| Formula | Symmetry | Case | Method | Remark | Result | experiment |
|---|---|---|---|---|---|---|
| BiTaO4 | P-1 | Hf substituting for Ta (site 2 of 2), 1 in 4 | SOGGA11 | doubtful: the moment doesn't fit the electron count, so bands are partly filled on this k-mesh | net μ_spin per cell 0.864 Bohr magnetons; largest local magnetic moment (spin contribution) 0.161 Bohr magnetons | - |
| BiTeS₂O | P4/nmm, #129 | neutral O vacancy, 40-site supercell | DFT-PBEsol | - | DOS within ~0.4 eV of EF 0.220 states/eV per atom | - |
| Hf₂TiRu | P4/mmm, #123 | - | DFT-r2SCAN | - | DOS within ~0.4 eV of EF 1.053 states/eV per atom | - |
| (112̄0) YCu₃P₂ surface | P3̄m1, #164 | t_film = 5.9 Å | DFT-PBEsol | - | DOS within ~0.2 eV of EF 0.338 states/eV per atom | - |
| MoNi2Si3 | R3m | (11-20) surface, 5.6 Å film | DFT-PBEsol | - | DOS within ~0.2 eV of EF 0.814 states/eV per atom | - |
| Ga3AlB4N8 | Cm | - | DFT-HSE06 | - | calculated largest gap near EF 3.534 eV; calculated electronic gap between occupied and empty levels 3.534 eV | - |
| AgGaSO | I212121 | - | DFT-r2SCAN | - | electron band mass 0.19 m0 | - |
| In₄N₂PAs | P1, #1 | N-site O (site 1 of 2), sublattice concentration 1/8 | DFT-PBEsol | - | DOS within ~0.4 eV of EF 0.140 states/eV per atom | - |
| (010) CaMg₂S₃ surface | Immm, #71 | t_film = 5.4 Å | DFT-r2SCAN | - | electron affinity (EA) 1.71 eV | - |
| Mg₄Ag₃Ge | R3̄m, #166 | neutral Ge vacancy, pure-element reservoirs, 32-atom supercell | DFT-PBEsol | - | E_form 0.64 eV | - |
| ThCr2Si2-type BaCu₂S₂ | - | Ba-site Sr, sublattice concentration 1/5 | DFT-HSE06 | doubtful | calculated largest gap near EF 1.610 eV | undoped BaCu2S2 (phase not stated): band gap 2.3 eV |
| (001) CaSe₂O₅ surface | C2/c, #15 | t_film = 5.4 Å | DFT-HSE06 | - | ionization potential (IP) 7.26 eV | - |
| YTiNO₂ | I2₁2₁2₁, #24 | neutral O self-interstitial, 40-site supercell | DFT (LDA) | - | calculated largest gap near EF 1.183 eV; calculated electronic gap between occupied and empty levels 1.183 eV | - |
| In₃Ga₄AlSb₈ | Cm, #8 | neutral antisite Al on the Sb sublattice (site 7 of 8), 48-site supercell | DFT-r2SCAN | - | mean outward relaxation of the nearest neighbours around the defect -0.127 Å; maximum atomic displacement in the host lattice 0.186 Å | - |
| TiSnPtS₆ | R3, #146 | freestanding sheet, 4-layer-thick film | r2SCAN+rVV10 | - | reciprocal of the direction-averaged inverse hole effective mass 3.406 m0 | - |
| (110) ZrIrNiAl surface | F4̄3m, #216 | t_film = 8.8 Å | DFT (LDA) | - | electron work function 3.94 eV | - |
| CdPbTa2O7 | Imma | - | LC-ωPBE | doubtful: it includes the strain energy of another functional's geometry | energy of mixing ΔE_mix (reference states: Pb₂Ta₂O₇ and Cd₂Ta₂O₇, both in space group Fd3̄m) -33.95 meV/atom | - |
| (100) YAuBi₂ surface | P4/nmm, #129 | t_film = 9.2 Å | DFT-PBEsol | - | avg. NN distance rNN 2.974 Å; film thickness (nucleus to nucleus) 7.338 Å; minimum nearest-neighbour distance 2.820 Å | - |
| (110) antifluorite Rb₂O surface | - | t_film = 19.0 Å | DFT-PBEsol | - | ionization potential (IP) 2.21 eV | - |
| Ba₃Ti₂MnO₉ | P3̄m1, #164 | neutral antisite Mn on the Ti sublattice, 45-site supercell | vdW-DF-C09 | doubtful: the cells may differ in a second way, such as a distortion that only some of them made, so their differences needn't come from the stated change | calculated largest gap near EF 1.037 eV; calculated electronic gap between occupied and empty levels 1.037 eV | - |
| MgCdHg2S4 | I-42m | - | TASK | - | calculated band gap 2.03 eV | - |
| In₃Al₅PAs₇ | Pm, #6 | neutral Al vacancy (site 2 of 5), pure-element reservoirs, 32-atom supercell | DFT-PBEsol | - | E_form 3.73 eV | - |
| MgS | Cmc21 | - | DFT-HSE06 | - | G_VRH 20.99 GPa; isotropic Young's modulus in the Voigt–Reuss–Hill (VRH) scheme 56.37 GPa; Poisson's ratio (Hill) 0.343; longitudinal acoustic velocity (polycrystalline average) 6.515 km/s; vt (polycrystal) 3.186 km/s; elastic Debye temperature θD 376.7 K | - |
| La₂Ti₂SiO₉ | C2/m, #12 | Ti-site Cd (site 1 of 2), sublattice concentration 1/4 | DFT-PBEsol | - | substitution energy E_sub 10.06 eV | - |
| InGa4AlP6 | Pmm2 | Sn substituting for Ga (site 2 of 4), 1 in 8 | DFT-r2SCAN | - | calculated largest gap near EF 1.483 eV; calculated electronic gap between occupied and empty levels 0.000 eV | - |
| (010) Ag₆ZnGa₅ surface | C2/m, #12 | t_film = 13.1 Å | r2SCAN+SOC | - | electron work function 4.31 eV | - |
| ordered LaSe₀.₇₅S₀.₂₅ | Pm3̄m, #221 | - | DFT-r2SCAN | - | theoretical density 6.166 g/cm^3; avg. NN distance rNN 3.028 Å; length of lattice vector a 6.056 Å; average distance between S and its 6 nearest neighbours 3.028 Å; average distance between Se and its 6 nearest neighbours 3.028 Å | - |
| Nb3Ag2 | I4/mmm | - | DFT-r2SCAN | - | length of lattice vector a 3.376 Å; length of lattice vector c 15.52 Å; theoretical density 9.285 g/cm^3; avg. NN distance rNN 2.810 Å; minimum nearest-neighbour distance 2.802 Å | - |
| MgVSiO₅ | Cc, #9 | neutral vanadium vacancy, 32-site supercell | DFT-r2SCAN | - | net μ_spin per cell 1 Bohr magnetons | - |
| (110) Ta₅Mo₄Ni surface | P4/mmm, #123 | t_film = 6.8 Å | DFT-r2SCAN | - | E_surf 2.84 J/m2 | - |
| Ti₂PdSi₂ | C2/m, #12 | neutral antisite Si on the Pd sublattice, 30-site supercell | r2SCAN+rVV10+SOC | - | DOS within ~0.4 eV of EF 0.547 states/eV per atom | - |
| In₆N₂P₃Sb | Pm, #6 | neutral antisite In on the P sublattice (site 1 of 3), pure-element reservoirs, 24-atom supercell | TM | doubtful: it includes the strain energy of another functional's geometry | E_form 2.40 eV | - |